AgTi₂ (I4/mmm); r2SCAN; average DOS within approximately ±0.2 eV of the Fermi level: 0.591 states/eV per atom; average electron speed at the Fermi level: 3.685 10⁵ m/s
Mo₂S₂SeTe (P3m1), -3% isotropic strain within the (0001) plane; r²SCAN+D3(BJ); harmonic mean of the directional hole effective masses: 1.452 m_0; E_strain: 29.02 meV per atom; average in-plane stress (σxx + σyy)/2 (tensile > 0): -7.938 GPa